Li₂AcBS₄ (#121), (100) slab, 15.8 Å film by MS0 → E_vac − E_CBM 3.82 eV
Mg₂MnSe₃ (#44), (100) slab, 4.2 Å film by r²SCAN (remark: not the ground state) → E_vac − E_CBM 3.48 eV